Calculations on β-Ga2O3 (C2/m) with F on 5.56% of the O sites (3.2×10²¹ cm⁻³) (periodic array of neutral dopants, site beside 3 Ga (1 of them tetrahedral), at the undoped r2SCAN lattice, site symmetry m, no spin-orbit coupling) with r²SCAN (remark: the same calculation in HSE06 missed its lab check; another form is close in energy, and other methods may prefer it) yield a calculated doping-induced change in the separation of the host-like conduction and valence band edges of -0.161 eV.
With TASK on r2SCAN geometries, we obtain for silicon-doped R3m InGaZnO$_4$ with a dopant concentration of 3.1×10²¹ cm⁻³ (25% of the gallium sites) (crystal with Ga and Zn in separate layers, periodic array of neutral dopants, at the undoped r2SCAN lattice, no spin-orbit coupling) (remark: the same calculation in HSE06 missed its lab check) a calculated doping-induced change in the separation of the host-like conduction and valence band edges of -0.062 eV.
With r²SCAN, we obtain for GaAs (space group F-43m) doped with C to 1.4×10²¹ cm⁻³ (6.25% substitution of As) (periodic array of neutral dopants, at the undoped r2SCAN lattice, no spin-orbit coupling) (remark: the same calculation in HSE06 missed its lab check) a calculated doping-induced change in the separation of the host-like conduction and valence band edges of -0.232 eV.
With r²SCAN, we obtain for Si:N (Fd-3m, [N] = 7.7×10²⁰ cm⁻³, 1.56% of Si sites) (periodic array of neutral dopants, at the undoped r2SCAN lattice, site symmetry 3m, no spin-orbit coupling) (remark: not checked against measurements; another form is close in energy, and other methods may prefer it; other states lie between the host-like edges) a calculated doping-induced change in the separation of the host-like conduction and valence band edges of -0.020 eV.
Calculations on SnO2 (P42/mnm) with W on 4.17% of the Sn sites (1.1×10²¹ cm⁻³) (periodic array of neutral dopants, at the undoped r2SCAN lattice, no spin-orbit coupling) with TASK on r2SCAN geometries (remark: the same calculation in HSE06 missed its lab check; dopant states pin the Fermi level, so the carrier count is an estimate) yield a calculated doping-induced change in the separation of the host-like conduction and valence band edges of 0.112 eV.
With TASK on r2SCAN geometries, we obtain for SiGe (F-43m) with Tl replacing 1.56% of the Ge atoms (3.7×10²⁰ cm⁻³) (ordered alloy, neutral dopants in a periodic supercell, undoped r2SCAN lattice parameters, without SOC) (remark: the same calculation in HSE06 missed its lab check) a calculated doping-induced change in the separation of the host-like conduction and valence band edges of -0.117 eV.
With TASK on r2SCAN geometries, we obtain for InAs (F-43m) with S on 3.7% of the As sites (6.6×10²⁰ cm⁻³) (periodic array of neutral dopants, at the undoped r2SCAN+rVV10 lattice, no spin-orbit coupling) (remark: the same calculation in HSE06 missed its lab check) a calculated doping-induced change in the separation of the host-like conduction and valence band edges of -0.057 eV.
With LAK on r2SCAN geometries, we obtain for β-Ga2O3 (C2/m) with Sn on 4.17% of the Ga sites (1.6×10²¹ cm⁻³) (periodic array of neutral dopants, site beside 6 O, at the undoped r2SCAN lattice, site symmetry m, no spin-orbit coupling) (remark: the same calculation in HSE06 missed its lab check) a calculated doping-induced change in the separation of the host-like conduction and valence band edges of -0.071 eV.
Calculations on crystalline InGaZnO$_4$ (R3m) containing 7.7×10²⁰ cm⁻³ of substitutional Ti on 6.25% of the In positions (crystal with Ga and Zn in separate layers, periodic array of neutral dopants, at the undoped r2SCAN lattice, no spin-orbit coupling) with TASK on r2SCAN geometries (remark: the same calculation in HSE06 missed its lab check; dopant states pin the Fermi level, so the carrier count is an estimate) yield a calculated doping-induced change in the separation of the host-like conduction and valence band edges of 0.000 eV.
With HSE06 on r2SCAN geometries, we obtain for hafnium-doped R3m InGaZnO$_4$ with a dopant concentration of 3.1×10²¹ cm⁻³ (25% of the gallium sites) (crystal with Ga and Zn in separate layers, periodic array of neutral dopants, at the undoped r2SCAN lattice, no spin-orbit coupling) (remark: this method missed its lab check) a calculated doping-induced change in the separation of the host-like conduction and valence band edges of -0.085 eV.
With TASK on r2SCAN geometries, we obtain for Ge:Sb (Fd-3m, [Sb] = 6.8×10²⁰ cm⁻³, 1.56% of Ge sites) (periodic array of neutral dopants, at the undoped r2SCAN lattice, no spin-orbit coupling, conduction band edge taken at L) (remark: the same calculation in HSE06 missed its lab check; the band edge that is followed isn't the host's outermost in this method) a calculated doping-induced change in the separation of the host-like conduction and valence band edges of -0.008 eV.
Calculations on SiGe:Al (F-43m, N_Al = 3.7×10²⁰ cm⁻³, 1.56% of Ge sites) (ordered alloy, periodic array of neutral dopants, at the undoped r2SCAN lattice, no spin-orbit coupling) with r²SCAN (remark: the same calculation in HSE06 missed its lab check) yield a calculated doping-induced change in the separation of the host-like conduction and valence band edges of -0.035 eV.
Calculations on As-substituted Si$_3$Ge (P-4m2, 3.12% of Ge atoms replaced, dopant density 3.8×10²⁰ cm⁻³) (ordered alloy, periodic array of neutral dopants, at the undoped r2SCAN lattice, no spin-orbit coupling) with r²SCAN (remark: the same calculation in HSE06 missed its lab check) yield a calculated doping-induced change in the separation of the host-like conduction and valence band edges of -0.061 eV.
Calculations on SiGe:Sn (F-43m, N_Sn = 7.3×10²⁰ cm⁻³, 3.12% of Ge sites) (ordered alloy, periodic array of neutral dopants, at the undoped r2SCAN lattice, no spin-orbit coupling) with HSE06 on r2SCAN geometries (remark: this method missed its lab check) yield a calculated doping-induced change in the separation of the host-like conduction and valence band edges of -0.023 eV.
Calculations on InAs (F-43m) with Zn on 3.7% of the In sites (6.6×10²⁰ cm⁻³) (periodic array of neutral dopants, at the undoped r2SCAN+rVV10 lattice, no spin-orbit coupling) with LAK on r2SCAN geometries (remark: the same calculation in HSE06 missed its lab check) yield a calculated doping-induced change in the separation of the host-like conduction and valence band edges of -0.008 eV.
Calculations on zinc-blende SiC (3C, F-43m) containing 7.6×10²⁰ P atoms/cm³ in place of 1.56% of the Si atoms (periodic array of neutral dopants, at the undoped r2SCAN lattice, no spin-orbit coupling) with LAK on r2SCAN geometries (remark: the same calculation in HSE06 missed its lab check) yield a calculated doping-induced change in the separation of the host-like conduction and valence band edges of -0.034 eV.